1. cubic AsCa3N [Im-3]: PBEsol mass density 3.33 g cm⁻³
2. wurtzite AlN [P63mc]: r2SCAN+rVV10 mass density 3.28 g cm⁻³, ΔE vs. competing phases -1655 meV/atom, cohesion energy 5.95 eV atom⁻¹ [lab value: density = 3.26 g/cm³ (hexagonal, theoretical), cohesive energy = 5.76 eV per atom (heats of formation)]
3. orthorhombic Na2NiO2 [Immm]: r2SCAN mass density 3.74 g cm⁻³, ΔE vs. competing phases 6 meV/atom, cohesion energy 3.88 eV atom⁻¹
4. tetragonal GaGeLiO4 [P4_122]: r2SCAN+rVV10 mass density 5.35 g cm⁻³, ΔE vs. competing phases 9 meV/atom
5. tetragonal Al8Ni4Sc [I4/mmm]: PBE mass density 4.48 g cm⁻³, ΔE vs. competing phases 10 meV/atom, cohesion energy 4.47 eV atom⁻¹, density of states at the Fermi energy 0.36 per eV per atom
6. AcPt3Ge2 [P6/mmm]: PBE mass density 13.45 g cm⁻³, ΔE vs. competing phases 143 meV/atom, cohesion energy 5.32 eV atom⁻¹, density of states at the Fermi energy 0.68 per eV per atom
7. rhombohedral MoO6Te [R-3]: r2SCAN+D4 mass density 5.59 g cm⁻³, ΔE vs. competing phases 54 meV/atom
8. rhombohedral Cd2Cl6Hg [R-3m]: r2SCAN+rVV10 mass density 4.73 g cm⁻³, ΔE vs. competing phases 10 meV/atom, cohesion energy 2.48 eV atom⁻¹
9. monoclinic MoNaO6V [Cm]: r2SCAN+U mass density 3.81 g cm⁻³, ΔE vs. competing phases 2 meV/atom
10. monoclinic Al2MgS4 [Pc]: PBEsol mass density 2.25 g cm⁻³
11. tetrataenite (FeNi): PBE mass density 8.40 g cm⁻³, ΔE vs. competing phases -7 meV/atom, cohesion energy 4.90 eV atom⁻¹, density of states at the Fermi energy 0.62 per eV per atom [lab value: FeNi (tetrataenite, P4/mmm): density = 8.275 g/cm³ (calculated from cell)]
12. tetragonal O2STeTh2 [P4mm], spin-restricted: r2SCAN mass density 8.77 g cm⁻³, cohesion energy 6.89 eV atom⁻¹